| Compound | Space group | System | Method | Remark | Surface formation energy [J m-2] |
|---|---|---|---|---|---|
| LaScAl2 | P4/mmm | (110) surface, 12.5 Å film | HSE06 | doubtful: it includes the strain energy of another functional's geometry | 1.10 |
| erbium monosulfide | Fm-3m, no. 225 | (001) surface, 10.9-Å-thick slab | MACE-MPA-0 (machine-learned potential) | not the ground state | 0.41 |
| Sr2P | Fd-3m | (001) surface, 9.3 Å film | r2SCAN | - | 0.44 |
| La4CSe3 | P2/c | (110) surface, 10.7 Å film | MS-PBEl | doubtful: it includes the strain energy of another functional's geometry | 0.68 |
| RuTa2 | P4/mmm, no. 123 | (110) surface, 4.5-Å-thick slab | PET-OMAD-S (machine-learned potential) | - | 2.43 |
| hexagonal delafossite CuYO2 | - | (11-20) surface, 3.5-Å-thick slab | HISS | doubtful: it includes the strain energy of another functional's geometry | 0.89 |
| Al3Cu4Ag | P3m1, no. 156 | (11-20) surface, 4.1-Å-thick slab | vdW-DF2 | doubtful: it includes the strain energy of another functional's geometry | 0.86 |
| Ni2YMgSi2 | P-3m1, no. 164 | (11-20) surface, 8.1-Å-thick slab | r2SCAN | - | 1.56 |